Calculated properties

Compound  System  Theory  Remark  S–C bond length [Å]  Distance from adsorbate S to the bonded surface Si atom [Å]  Distance from adsorbate S to the bonded surface Ti atom [Å]  Vertical position with respect to the top non-H surface atom prior to adsorption [Å]
clean C54-TiSi2(001)  S atom (bonded to C, and to Si and Ti of the surface) of intact adsorbed COS, coverage 0.64 per nm²  r²SCAN+rVV10  the thin slab distorts; the surface is metastable, as it has a lower form; partly dissociated, with a bond stretched by over 18%  1.88  2.24  2.53  1.8